Simulation summary

When Pd2Si on CdSe(000-1) is calculated with r²SCAN with HSE06 band edges (remark: this method failed a lab check: a barrier's change between two contacts on one III–V crystal; this method failed a lab check: a barrier's change between two nitrides or other such compounds on Si or Ge), the barrier height Φ_Bn is 0.167 eV and the barrier height Φ_Bp is 1.25 eV.
When the Ru(10-11)/LiTaO3(11-20) interface is calculated with r²SCAN+rVV10 (remark: this method failed a lab check: work of separation), the interface separation energy is 1.82 J m⁻².
When the InGaAs (In content 68.75%)/InAlAs (In content 25%) heterojunction grown on InP(001) is calculated with HSE06 + SOC, the conduction band offset (In0.25Al0.75As relative to In0.6875Ga0.3125As) is 0.915 eV, the valence band offset (In0.6875Ga0.3125As relative to In0.25Al0.75As) is 0.361 eV, the calculated E_g(In0.6875Ga0.3125As) is 0.477 eV and the calculated E_g(In0.25Al0.75As) is 1.75 eV.
When monolayer PtSSe stacked on monolayer MoTeSe is calculated with r²SCAN+rVV10 with HSE06 band edges (remark: this method failed a lab check: barrier for holes), the valence band offset (MoTeSe relative to PtSSe) is 0.264 eV.